When the (100) face of orthorhombic Ca2Pd2Si (Fdd2) (outermost layer Ca, subsurface Pd and, on the other side, outermost layer Si, subsurface Ca) is calculated with r2SCAN, the γ_avg is 1.10 J/m² and the average isotropic surface stress (positive = tensile) is 1.2 N/m.
When the (0001) surface of BiNiTeO6 (P-31c) (ending in half a plane of Bi over 3 O, from the bulk band edges) is calculated with HSE06, the conduction band minimum below the vacuum level is 3.87 eV.
We ran HSE06 on F(O) in rhombohedral KTlO2 (R-3m) (remark: further charges may be stable) and found that its (+/0) donor level above the valence band is 2.05 eV and its (+/0) donor level below the conduction band is 0.03 eV.
We ran r2SCAN on an isolated Co impurity in H-phase Ti2AlN (remark: it replaces Al; with a chemical potential of -0.78 eV for the replaced atom) and found that its solution energy E_sol (elemental solute reference) is 0.51 eV.
When Co(Cd) in monoclinic Ag2CdSiSe3S (Cm) is calculated with HSE06, the (0/-) acceptor level above the valence band is 1.28 eV and the (0/-) acceptor level below the conduction band is 0.23 eV.
We ran HSE06 on the (10-11) surface of CsPb(CO3)F (P-6m2) (ending in 2 O over C, from the bulk band edges) and found that its conduction band minimum below the vacuum level is 1.36 eV.
We ran r²SCAN with HSE06 band edges on V(Ag) in monoclinic LaAg3P2S8 (C2/c) (at (0.15, 0.11, 0.77), Wyckoff 8f, defect E_form minimized over allowed chemical potentials) (remark: further charges may be stable) and found that its defect formation energy at the valence band maximum (q = -1) is 1.08 eV.
We ran r2SCAN on a chemically disordered alloy of Zn0.756Pb0.244S (F-43m) (remark: The cell didn't keep the structure that is given, since its atoms moved up to 1.6 Å from their sites and it was strained by 4%, so its values are those of a distorted form) and found that its cell volume per atom is 22.2 Å3/atom.